Formula	Method	Remark	Result
gas-phase reaction P(NMe2)3 → P(NMe2)2 + NMe2	PBE0-D3(BJ)	not checked against measurements	bond strength as the dissociation enthalpy at T = 298 K 274.0 kJ/mol; entropy change of the reaction at 298 K and 1 bar 212 J/(mol K)
gas-phase reaction Mo(NH2)5 → Mo(NH2)4 + NH2	PBE0-D3(BJ)	not checked against measurements	bond strength as the dissociation enthalpy at T = 298 K 258.4 kJ/mol; entropy change of the reaction at 298 K and 1 bar 139 J/(mol K)
the gas-phase reaction Si2Cl6 → SiCl3 + SiCl3	r2SCAN-D4//PBE0-D3(BJ)	-	bond strength as the dissociation enthalpy at T = 298 K 290.7 kJ/mol
the gas-phase reaction GaMe2Et → GaMeEt + Me	PBE0-D3(BJ)	not checked against measurements	bond strength as the dissociation enthalpy at T = 298 K 305.9 kJ/mol; entropy change of the reaction at 298 K and 1 bar 150 J/(mol K)
gas-phase reaction GaEt3(PMe3) → GaEt3 + PMe3	CCSD(T)//PBE0-D3(BJ)	-	bond strength as the dissociation enthalpy at T = 298 K 80.4 kJ/mol
gas-phase reaction Sb(OSiMe3)3 → Sb(OSiMe3)2 + OSiMe3	ωB97M-V//PBE0-D3(BJ)	not checked against measurements	bond strength as the dissociation enthalpy at T = 298 K 400.7 kJ/mol; Δ_rG (298 K, 1 bar) 337 kJ/mol; Δ_rG (500 K, 1 bar) 291 kJ/mol; Δ_rG (700 K, 1 bar) 246 kJ/mol
the gas-phase reaction PHCl2 → PCl2 + H	PBE0-D3(BJ)	-	bond strength as the dissociation enthalpy at T = 298 K 288.3 kJ/mol; entropy change of the reaction at 298 K and 1 bar 112 J/(mol K)
gas-phase reaction TiF2(OH)2 → TiF2(OH) + OH	CCSD(T)//PBE0-D3(BJ)	not checked against measurements	bond strength as the dissociation enthalpy at T = 298 K 442.8 kJ/mol